Computed values

formula; symmetry; measured; theory; remark; ΔHf [eV per atom]
ordered Ga0.25Al0.75As0.25P0.5Sb0.25; Amm2, No. 38; -; DFT-PBEsol; -; -0.33
ordered Co3Si0.5Ge0.5; Fm-3m, No. 225; -; DFT-HSE06; -; -0.27
ordered KCuSe0.25S0.75; Imm2, No. 44; -; vdW-DF-cx; doubtful: it includes the strain energy of another functional's geometry; -0.78
Cd4SbAs3Br4; Cm, No. 8; -; rVV10; -; -0.54
Ba3Be3As2PH3; R3; -; PET-OMAD-S (machine-learned potential); -; -0.71
YGaF6; Fm-3m, No. 225; -; SevenNet-0 (machine-learned potential); -; -3.34
BaSr5Ga6; Cm, No. 8; -; SOGGA11; -; -0.50
MoTi5C4Si2; P3m1, No. 156; -; SCAN; doubtful: it includes the strain energy of another functional's geometry; -0.83
TiNbSi; I4mm, No. 107; -; DFT-HSE06; doubtful: it includes the strain energy of another functional's geometry; -0.49
ZrPt2S2Te4; P3m1, No. 156; -; r²SCAN+rVV10+SOC; -; -0.59
BeZnSe2; I-42d, No. 122; -; PET-OMAD-S (machine-learned potential); -; -0.74
ordered Cs1.5Rb0.5NaP; P3m1, No. 156; -; DFT-HSE06; doubtful: it relaxed to a cell whose proportions differ from the given one's by over 8%; -0.25
SrMgAgSn2; I-4m2; -; DFT-r2SCAN; -; -0.47
Hf3Ru2Ni; P4/mmm, No. 123; -; r²SCAN+rVV10; doubtful: it includes the strain energy of another functional's geometry; -0.70
SeO3; Pnna, No. 52; SeO3 (tetragonal, P-421c): formation enthalpy = -167 kJ/mol, or -0.433 eV/atom; r²SCAN+D3(BJ); doubtful: it includes the strain energy of another functional's geometry; -0.32
Ta2VCN2; Ama2, No. 40; -; r²SCAN+rVV10; -; -0.96